gaseous YCp2Br, name: bromobis(cyclopentadienyl)yttrium
functional: binary-encounter-Bethe (BEB) theory on Hartree-Fock orbitals with an ωB97M-V threshold
remark: not checked against measurements
total ionisation cross section σ_ion for 70 eV electrons: 29.1 Å²
total ionisation cross section σ_ion for 100 eV electrons: 28.1 Å²
total ionisation cross section σ_ion for 200 eV electrons: 22.0 Å²
total ionisation cross section σ_ion for 500 eV electrons: 12.8 Å²
total ionisation cross section σ_ion for 1000 eV electrons: 7.70 Å²

gaseous InFI, name: fluoroiodoindium
functional: binary-encounter-Bethe (BEB) theory on G0W0 levels//ωB97X-D3(BJ)
remark: not checked against measurements
total ionisation cross section σ_ion for 70 eV electrons: 10.6 Å²
total ionisation cross section σ_ion for 100 eV electrons: 10.2 Å²
total ionisation cross section σ_ion for 200 eV electrons: 8.26 Å²
total ionisation cross section σ_ion for 500 eV electrons: 5.02 Å²
total ionisation cross section σ_ion for 1000 eV electrons: 3.10 Å²

gaseous TeH(NEt2), name: (diethylamido)hydridotellurium
functional: binary-encounter-Bethe (BEB) theory on Hartree-Fock orbitals with an ωB97M-V threshold
remark: not checked against measurements
total ionisation cross section σ_ion for 70 eV electrons: 18.2 Å²
total ionisation cross section σ_ion for 100 eV electrons: 17.4 Å²
total ionisation cross section σ_ion for 200 eV electrons: 13.5 Å²
total ionisation cross section σ_ion for 500 eV electrons: 7.75 Å²
total ionisation cross section σ_ion for 1000 eV electrons: 4.66 Å²

gaseous SeCl(OtBu), name: (tert-butoxo)chloroselenium
functional: binary-encounter-Bethe (BEB) theory on G0W0 levels//ωB97X-D3(BJ)
remark: not checked against measurements
total ionisation cross section σ_ion for 70 eV electrons: 20.8 Å²
total ionisation cross section σ_ion for 100 eV electrons: 20.1 Å²
total ionisation cross section σ_ion for 200 eV electrons: 15.7 Å²
total ionisation cross section σ_ion for 500 eV electrons: 9.15 Å²
total ionisation cross section σ_ion for 1000 eV electrons: 5.52 Å²

gaseous InCl2(OPh), name: dichloro(phenoxo)indium
functional: binary-encounter-Bethe (BEB) theory on G0W0 levels//ωB97X-D3(BJ)
remark: not checked against measurements
total ionisation cross section σ_ion for 70 eV electrons: 25.7 Å²
total ionisation cross section σ_ion for 100 eV electrons: 25.1 Å²
total ionisation cross section σ_ion for 200 eV electrons: 20.2 Å²
total ionisation cross section σ_ion for 500 eV electrons: 12.0 Å²
total ionisation cross section σ_ion for 1000 eV electrons: 7.34 Å²

gaseous LaH(OEt)2, name: diethoxohydridolanthanum
functional: binary-encounter-Bethe (BEB) theory on G0W0 levels//ωB97X-D3(BJ)
remark: not checked against measurements
total ionisation cross section σ_ion for 70 eV electrons: 22.7 Å²
total ionisation cross section σ_ion for 100 eV electrons: 22.0 Å²
total ionisation cross section σ_ion for 200 eV electrons: 17.5 Å²
total ionisation cross section σ_ion for 500 eV electrons: 10.3 Å²
total ionisation cross section σ_ion for 1000 eV electrons: 6.21 Å²

gaseous Ta(O)H2, name: dihydridooxotantalum
functional: binary-encounter-Bethe (BEB) theory on G0W0 levels//ωB97X-D3(BJ)
remark: not checked against measurements
total ionisation cross section σ_ion for 70 eV electrons: 7.66 Å²
total ionisation cross section σ_ion for 100 eV electrons: 7.43 Å²
total ionisation cross section σ_ion for 200 eV electrons: 5.94 Å²
total ionisation cross section σ_ion for 500 eV electrons: 3.53 Å²
total ionisation cross section σ_ion for 1000 eV electrons: 2.15 Å²

gaseous Mo(NtBu)2Me2, name: bis(tert-butylimido)dimethylmolybdenum
functional: binary-encounter-Bethe (BEB) theory on G0W0 levels//ωB97X-D3(BJ)
remark: not checked against measurements
total ionisation cross section σ_ion for 70 eV electrons: 40.8 Å²
total ionisation cross section σ_ion for 100 eV electrons: 39.4 Å²
total ionisation cross section σ_ion for 200 eV electrons: 31.0 Å²
total ionisation cross section σ_ion for 500 eV electrons: 18.1 Å²
total ionisation cross section σ_ion for 1000 eV electrons: 10.9 Å²